{"compound": "trigonal SrZnNiF6", "space_group": "P-31c", "method": "r2SCAN+U", "field gradient Vzz (Sr) [×10²¹ V/m²]": -2.97, "field gradient's asymmetry (Sr)": 0.00, "quadrupole coupling size (Sr) [MHz]": 21.9, "highest NQR line (Sr) [MHz]": 3.65, "field gradient Vzz (Zn) [×10²¹ V/m²]": 0.89, "field gradient's asymmetry (Zn)": 0.00}
{"compound": "triclinic pentavanadium octasulfide", "space_group": "P-1", "method": "DFT-r2SCAN", "elastic constant (C11) [GPa]": 130, "elastic constant (C12) [GPa]": 33.1, "elastic constant (C13) [GPa]": 34.1, "elastic constant (C22) [GPa]": 127, "elastic constant (C23) [GPa]": 28.4, "elastic constant (C33) [GPa]": 134}
{"compound": "MnFeAs", "space_group": "Pnma", "method": "DFT-r2SCAN", "energy of formation [eV per atom]": -0.22}
{"compound": "hexagonal RbAuTe", "space_group": "P63/mmc", "method": "r2SCAN+rVV10", "interband ε2 (0.5 eV)": 14, "interband ε2 (0.75 eV)": 8.0, "interband ε2 (1 eV)": 5.7, "interband ε2 (1.25 eV)": 4.6, "interband ε2 (1.5 eV)": 4.0, "interband ε2 (2 eV)": 3.4}